{"formula": "LaScB2S6", "sg": "R-3", "xc": "DFT (PBEsol)", "mean atomic volume [A^3/atom]": 21}